Calculated properties

r2SCAN gives Sr₃Mg₂Au₃In (Amm2) a plasma energy of 3.77 eV, an rms electron group velocity at E_F of 5.07 ×10⁵ m/s, a ρ_0λ product of 19.8 ×10⁻¹⁶ Ω m², a lowest plasma frequency ω_p of 3.03 eV, a maximum plasma frequency of 4.31 eV and a resistivity × MFP along the best axis of 15.3 ×10⁻¹⁶ Ω m².